DFT results

Within RPBE//r2SCAN+rVV10, the reaction O2 → O* + O* (dissociative adsorption) on pristine Ir(111) surface (lateral cell area of 1.02 nm²) (remark: not checked against measurements; its electronic state is in doubt) is found to have a reaction energy from separated reactants to product of -1.76 eV.